Simulation summary

crystal, space group, functional, formation energy [eV/atom]
Ca2ZrO4, Pbam, r²SCAN, -3.5
CsTbW2O8, C2/c, r²SCAN, -2.8
CaBiS2F, P4/nmm, HSE06+D3, -1.9
Er2C2Se, C2/c, r²SCAN, -1.1